Crystal	Symmetry	Theory	Colour CIELAB (L*)	Colour CIELAB (a*)	Colour CIELAB (b*)	Colour CIELAB (C*)
Ca4Ni2Zn3	No. 12	DFT-r2SCAN	79	4	0.00	4